Simulation summary

| crystal | symmetry | functional | computed band-gap energy [eV] |
|---|---|---|---|
| Co₃Al | P3̄m1 | LDA | 0.00 |